DFT results

We ran rev-vdW-DF2 on MoVTe4 (P-3m1) (-1% biaxial strain in the (0001) plane) and found that its mean atomic volume is 24.9 Å^3/atom.
When Ba2Au2Zn (C2/m) (-0.8% biaxial strain in the (001) plane) is calculated with PET-OMAD-S (machine-learned potential), the mean atomic volume is 29.0 Å^3/atom.